Q: What does HSE06@PBE give for HfS8Zr3 in No. 12 (+3.6% shear strain between [010] and [100])?
A: The calculated band gap is 1.84 eV.

Task: estimate the PBE0 result for AuBr4Cl2CuRb2 in No. 139.
Answer: calculated band gap 1.79 eV